Zr4AuIn3 (P4/mmm) by vdW-DF3-opt1 → density of states within about 0.2 eV of the Fermi level 0.718 states/eV per atom
SrCuCrAs2(100) (I-4m2), 8.0 Å thick layer by PBEsol → density of states within about 0.2 eV of the Fermi level 0.410 states/eV per atom, spin polarisation near the Fermi level 96.80 %, largest spin moment on one atom 3.066 μB
Ir5RhAl6(010) (Cmmm), 12.7 Å thick layer by BLYP → density of states within about 0.2 eV of the Fermi level 0.322 states/eV per atom
MgSc2N (P63/mmc), (10-10) surface, 13.9 Å film by v2-sregTM → density of states within about 0.2 eV of the Fermi level 0.934 states/eV per atom
La2PtCuGe4 (Amm2) by r2SCAN+SOC → density of states within about 0.2 eV of the Fermi level 0.326 states/eV per atom
Ti2Sn3Se10 (C2/m), 2D slab, 2L by r2SCAN+D3(BJ) (remark: doubtful: the cells may differ in a second way, such as a distortion that only some of them made, so their differences needn't come from the stated change) → density of states within about 0.2 eV of the Fermi level 0.177 states/eV per atom
BaIr2PdGa4(11-20) (R-3m), 4.3 Å thick layer by PBEsol → density of states within about 0.2 eV of the Fermi level 0.653 states/eV per atom
Zr3TaSe7Te (Cm), sheet, 1 layer by LDA → density of states within about 0.2 eV of the Fermi level 0.379 states/eV per atom
AuGeP2(110) (I-42d), 5.9 Å thick layer by optB88-vdW → density of states within about 0.2 eV of the Fermi level 0.625 states/eV per atom
SrNi2Si2(101) (I4/mmm), 7.5 Å thick layer by HSE06 → density of states within about 0.2 eV of the Fermi level 0.350 states/eV per atom
Zr2InAl(100) (I4/mmm), 6.5 Å thick layer by HSE06 → density of states within about 0.2 eV of the Fermi level 0.729 states/eV per atom
Fe2CoNi3 (P-3m1), (10-10) surface, 8.5 Å film by r2SCAN → density of states within about 0.2 eV of the Fermi level 0.964 states/eV per atom, spin polarisation near the Fermi level -73.04 %, largest spin moment on one atom 3.063 μB